First-principles data

calcium manganese germanide (CaMnGe) (No. 129) was studied in r²SCAN, where its lowest energy change on exchanging the positions of two dissimilar atoms equals 2.70 eV. Within r²SCAN, strontium gold antimonide (Sr2AuSb) (No. 225) is found to have a lowest energy change on exchanging the positions of two dissimilar atoms of 1.44 eV. intermetallic YZn5 (No. 191) was studied in r²SCAN (remark: another defect is cheaper), where its lowest energy change on exchanging the positions of two dissimilar atoms equals 3.35 eV. Within r²SCAN+rVV10, cesium tin telluride (Cs2SnTe4) (No. 62) is found to have a lowest energy change on exchanging the positions of two dissimilar atoms of 1.05 eV. Cu2BeSiTe4 (No. 121) was studied in r²SCAN, where its lowest energy change on exchanging the positions of two dissimilar atoms equals -0.01 eV. Sc3SbTe3 (I4132) was studied in r²SCAN+rVV10, where its lowest energy change on exchanging the positions of two dissimilar atoms equals 0.69 eV. Within r²SCAN, calcium beryllium phosphide (CaBe2P2) (No. 164) is found to have a lowest energy change on exchanging the positions of two dissimilar atoms of 4.20 eV. intermetallic Fe4Ir (No. 87) was studied in r²SCAN, where its lowest energy change on exchanging the positions of two dissimilar atoms equals 0.26 eV. Within r²SCAN, Heusler Co2ZrSn (Fm-3m) is found to have a lowest energy change on exchanging the positions of two dissimilar atoms of 2.88 eV. intermetallic Gd3Ni6In2 (No. 229) was studied in r²SCAN, where its lowest energy change on exchanging the positions of two dissimilar atoms equals 0.90 eV. Cd2Sn2BiP3 (C2) was studied in r²SCAN+rVV10, where its lowest energy change on exchanging the positions of two dissimilar atoms equals 0.75 eV. Within r²SCAN, ZrSi2-type HfGe2 is found to have a lowest energy change on exchanging the positions of two dissimilar atoms of 3.18 eV. Fe2Co2Al7 (R-3m) (elements: metals) was studied in r²SCAN, where its lowest energy change on exchanging the positions of two dissimilar atoms equals -0.15 eV. intermetallic Mn7Os3 (No. 4) was studied in r²SCAN, where its lowest energy change on exchanging the positions of two dissimilar atoms equals 0.06 eV. Within r²SCAN, intermetallic ZrAuIn (No. 216) is found to have a lowest energy change on exchanging the positions of two dissimilar atoms of 2.38 eV. intermetallic ScMnPt6 (No. 123) was studied in r²SCAN, where its lowest energy change on exchanging the positions of two dissimilar atoms equals 0.10 eV. Ag3Sb4Te8 (R-3m) (elements: metals) was studied in r²SCAN+rVV10, where its lowest energy change on exchanging the positions of two dissimilar atoms equals 0.58 eV. intermetallic Nb2Fe3Al (No. 194) was studied in r²SCAN, where its lowest energy change on exchanging the positions of two dissimilar atoms equals 0.42 eV. D019 WIr3 was studied in r²SCAN, where its lowest energy change on exchanging the positions of two dissimilar atoms equals 1.57 eV. SrCa2P2 (P-3m1) was studied in HSE06, where its lowest energy change on exchanging the positions of two dissimilar atoms equals 0.58 eV. lithium calcium arsenide (LiCaAs) (No. 62) was studied in r²SCAN, where its lowest energy change on exchanging the positions of two dissimilar atoms equals 1.28 eV. ThCo2Ge2 (I4/mmm) was studied in r²SCAN, where its lowest energy change on exchanging the positions of two dissimilar atoms equals 2.05 eV. Within r²SCAN+rVV10, silver zinc indium telluride (AgZn2InTe4) (No. 121) is found to have a lowest energy change on exchanging the positions of two dissimilar atoms of 0.17 eV. indium telluride (InTe2) (No. 63) was studied in r²SCAN+rVV10, where its lowest energy change on exchanging the positions of two dissimilar atoms equals 1.02 eV.